{"compound": "La2NiPt3Si4", "space_group": "P-4m2, tetragonal", "method": "DFT-r2SCAN", "imaginary part of the interband dielectric function at 3 eV": 11, "imaginary part of the interband dielectric function at 5 eV": 8.9}